First-principles data

## Sn2Ti (space group I4/mcm, no. 140)
r2SCAN results
remark: without LO-TO splitting
ω_max(Γ): 284 cm^-1